Ta2TiO6 in C2/m, C2/m chemical order, 33% hetero-pairs
functional: r²SCAN
density: 8.157 g/cm³
mean distance to the nearest neighbour: 1.986 Å
lattice constant a: 9.080 Å
lattice constant b: 6.737 Å
lattice constant c: 7.481 Å
β of the conventional cell: 115.8 °

Zr3CrN4 in R-3m
functional: GGA-PBEsol
density: 7.264 g/cm³
mean distance to the nearest neighbour: 2.200 Å
lattice constant a: 3.179 Å
lattice constant c: 29.91 Å
mean distance from the Zr site to its 6 nearest neighbours: 2.257 Å